Task: estimate the HSE06 result for CsLi2AsO4 in I-42m (remark: doubtful: two programs disagree under PBEsol).
Answer: lattice constant c 7.677 Å

Q: What does r2SCAN give for strontium lithium germanide (SrLi4Ge3) in P4/mmm (remark: doubtful)?
A: The lattice constant c is 8.650 Å.

Q: What does r2SCAN give for Pb6SSe4Te in P3m1 (remark: doubtful)?
A: The lattice constant c is 21.49 Å.

Q: What does r2SCAN give for magnesium lanthanum tantalum oxide (MgLa2TaO6) in R-3 (-2% equibiaxial strain in (11-20))?
A: The lattice constant c is 12.98 Å, the density is 7.772 g/cm³, the mean distance to the nearest neighbour is 2.096 Å, the shortest distance from La to its first shell of neighbours is 2.404 Å, the longest distance from La to its first shell of neighbours is 2.434 Å and the strain normal to the (11-20) plane is 1.534 %.